Crystal; System; Theory; Remark; Minimum bond distance r_min(Hf–O) [Å]; Distance from Hf to its farthest bonded O neighbor [Å]; Bond length between surface Hf and adsorbate O [Å]
hydroxylated (-111) face of monoclinic-phase HfO2 bearing 2.3 terminal and 2.3 bridging OH groups per square nanometer; "surface Hf atom (bonded to 6 O, and to O of the adsorbate; 1.6 Å below the adsorbate-free surface's top heavy atom) beside the adsorbed product of the step O-H* + O-Ga(OH)2* → (O)2Ga(OH)* + H2O (earlier: GaMe3 binds at O-H and loses Me as CH4, then H2O replaces the grafted group's Me with OH, releasing CH4 (twice)), adsorbed at a surface density of 0.76 × 10¹⁴ per cm²"; r²SCAN+rVV10; the product may have lower forms; 2.02; 2.29; 2.33